Simulation summary

crystal; system; method; remark; Ga 2p core-level binding energy shift relative to the Ga average in the defect-free film [eV]
amorphous oxide of In and Ga in the atomic ratio 1:2; "Ga atom (with a share of the trapped electrons; neighbours O at 1.92, 1.94, 2.00 and 2.04 Å; nearest metal Ga at 2.49 Å; 3.25 Å from the defect) at interstitial H (charge -1; as a hydroxyl; nearest metals Ga at 2.4 Å, In at 2.6 Å, Ga at 2.7 Å, Ga at 2.8 Å and Ga at 3.1 Å)"; r2SCAN ΔSCF; "not checked against measurements; a learned potential made the glass; metals trap two of the electrons, and in HSE06 such forms are almost never as stable as charge +1; includes a lasting rearrangement of the glass; without the cell's charged background, about 0.2 eV higher per unit of positive charge"; -0.25